Calculated properties

Calculations on Ga_Al near the a-Al2O3/a-InGa3Zn2O8 interface (0.3 Å into the amorphous Al2O3 from interface 2, at a site bonded to 4 O, Fermi level at the VBM of amorphous InGa3Zn2O8, against α-Ga and fcc Al) with r2SCAN (remark: one site in one model; not checked against measurements) yield a formation energy (charge +2) of 2.71 eV, a formation energy (charge +1) of 2.87 eV and a formation energy (charge 0) of 2.94 eV.
With HSE06 ΔSCF on r²SCAN geometries, we obtain for a metal with a share of the trapped electrons at an O vacancy holding one H (charge -1; with two electrons trapped on metals) in a-In–Ga–Zn–O with cation ratio In:Ga:Zn = 3:1:1 (remark: not checked against measurements; a learned potential made the glass; most sites may ionize in a larger cell; some sites include a lasting rearrangement of the glass; most sites are probably less stable than at charge +1) a scatter (1σ) of the core-level In 3d binding-energy shift (over 33 sites where that is In) of 0.26 eV and a scatter (1σ) of the core-level Zn 2p binding-energy shift (over 5 sites where that is Zn) of 0.18 eV.
Calculations on the band of the rock of CH3 bonded to Si (mixed with the rock of CH3 bonded to Ga; 2 modes per cell) at the reacting site after the step Ga(CH3)3(g) → Ga(CH3)2* + CH3* (at two bonded surface atoms (bare Si and bare Si)) on otherwise H-saturated Si(110) surface (1.3 nm² per periodic cell) with rev-vdW-DF2 (remark: not checked against measurements; the product may have lower forms) yield an infrared intensity (per cell, field normal to the surface) of 18 km/mol.
Calculations on interstitial O near the a-Al2O3/a-SiO2 interface (5.6 Å deep in a-SiO2 from interface 1, 1 O + 1 Si bonded in charge state +1, 2 Si bonded in charge state -2) with HISS (remark: one site in one model; shallow levels aren't counted) yield a stable charge with the Fermi level at the VBM of amorphous Al2O3 of 1 e and a stable charge with the Fermi level at the CBM of amorphous Al2O3 of -2 e.
Calculations on the formation of Al(N(CH3)2)2* and (Cp)* from Al(N(CH3)2)2(Cp)* on RhAl(110) terminated by both Al and Rh atoms with rev-vdW-DF2 (remark: this method missed its lab check; an adsorbate's ring lies on the surface, and has nearly left its metal; an earlier saddle may be higher) yield an activation barrier from the adsorbed reactant of 0.08 eV.
Calculations on Ca/Si co-substituted wurtzite AlN with cation-site fractions of 16.7% Ca and 16.7% Si (biaxially strained (-2%) (0001) film, single Al32Ca8Si8N48 SQS, coherent polarization reversal through the layered hexagonal phase) with r²SCAN+rVV10 yield a volume per cation site (at the transition state) of 21.37 Å³, a c/a ratio (at the transition state) of 1.630 and a calculated band gap (at the transition state) of 1.63 eV.
Calculations on a single S atom inserted into amorphous Ti42Si8N50 (in one simulation cell, at the highest saddle point of the most favorable long-range diffusion path, 2.15, 2.33 and 2.52 Å from neighboring Ti atoms) with r2SCAN (remark: a learned potential made the glass; no mode is imaginary here, as the unstable one also moves the host) yield a vibrational frequency of S in the fixed host (lowest of three modes) of 103 cm⁻¹, a vibrational frequency of S in the fixed host (middle of three modes) of 313 cm⁻¹ and a vibrational frequency of S in the fixed host (highest of three modes) of 440 cm⁻¹.
Calculations on outward H diffusion at Mo(110) (weakest-bound H, 10.7/nm² coverage (6 per cell), rest still adsorbed on the surface, transfer from the most stable site 0–2.15 Å deep up to the most stable surface site, no tunneling correction) with r²SCAN+rVV10 + harmonic transition-state theory on rescaled rev-vdW-DF2 geometries and vibrations (remark: not checked against measurements; rough, as the saddle is mainly a motion of other atoms; the saddle leads to a state with another adatom moved) yield a log10 of the rate constant in s⁻¹ (200 °C) of 13.0, a log10 of the rate constant in s⁻¹ (300 °C) of 13.1 and a log10 of the rate constant in s⁻¹ (400 °C) of 13.1.